Computed values

substitutional hafnium on the silicon site in the vicinity of the polar-face 4H-SiC/SiO2 interface, 2.5 Å into the amorphous SiO2 from interface 2, the C face, (000-1), of 4H-SiC against SiO2, at a site bonded to 1 C + 3 O | HISS (remark: one site in one model; includes a wider rearrangement of the stack; its rebonding leaves an atom further out short of a bond; the same calculation in HSE06 missed its lab check) | transition level above valence band of 4H-SiC (+2/+1) 0.02 eV | transition level above valence band of 4H-SiC (+1/-1) 1.80 eV | transition level above valence band of 4H-SiC (-1/-2) 3.05 eV